First-principles data

| formula | space group | theory | result |
|---|---|---|---|
| copper nickel oxide (CuNiO<sub>2</sub>) | No. 12 | UppASD on a fit to orders in HSE06 | antiferromagnetic ordering temperature T_N taken for the spin dynamics 518 K; frequency at the top of the magnon spectrum at 300 K 48.9 THz; highest-energy magnon linewidth at 300 K 4.3 THz |
| NaFeS2 | I-42d | UppASD on a fit to orders in HSE06 | antiferromagnetic ordering temperature T_N taken for the spin dynamics 1302 K; frequency at the top of the magnon spectrum at 300 K 35.4 THz |
| strontium iron oxide (Sr<sub>2</sub>Fe<sub>2</sub>O<sub>5</sub>) | No. 46 | UppASD on a fit to orders in HSE06 | antiferromagnetic ordering temperature T_N taken for the spin dynamics 766 K; frequency at the top of the magnon spectrum at 300 K 20.6 THz; highest-energy magnon linewidth at 300 K 1.1 THz |
| α-diiron trioxide | - | UppASD on a fit to orders in HSE06 | antiferromagnetic ordering temperature T_N taken for the spin dynamics 1068 K; frequency at the top of the magnon spectrum at 300 K 23.8 THz; highest-energy magnon linewidth at 300 K 1.2 THz |
| platinum(II) fluoride | No. 14 | UppASD on a fit to orders in HSE06 | antiferromagnetic ordering temperature T_N taken for the spin dynamics 451 K; frequency at the top of the magnon spectrum at 300 K 22.4 THz; highest-energy magnon linewidth at 300 K 1.9 THz |
| Pr2NiO4 | P42/ncm | UppASD on a fit to orders in HSE06 | antiferromagnetic ordering temperature T_N taken for the spin dynamics 356 K; frequency at the top of the magnon spectrum at 300 K 23.6 THz; highest-energy magnon linewidth at 300 K 3.9 THz |